Computed values

According to PBEsol, RbW2O6 (Fm-3m) (+3% biaxial strain parallel to (001)) has a D(E) averaged from about 0.2 eV below to about 0.2 eV above E_F of 0.156 states/eV per atom, an E_strained − E_unstrained of 38.30 meV/atom and an avg. in-plane stress (+ = tension) of 14.90 GPa. According to optB88-vdW, CaPd2P2 (I4/mmm) has a lowest zone-centre optic mode frequency (negative when imaginary) of 68.65 1/cm.